Simulation summary

Crystal & Case & Functional & Remark & ¹⁷O quadrupolar coupling constant C_Q [MHz] \\
\hline
amorphous InGaZnO4 & O atom (bonded to 2 In, 1 Ga and 1 Zn; 2.92 Å from the defect) at interstitial H (charge -1; as H on metal; nearest metals Zn at 1.6 Å, Zn at 1.7 Å, In at 3.2 Å, In at 3.2 Å and Ga at 3.3 Å) & LAK on r2SCAN geometries & such values missed their lab check; a learned potential made the glass; usually not the lowest form at this charge & -2.84 \\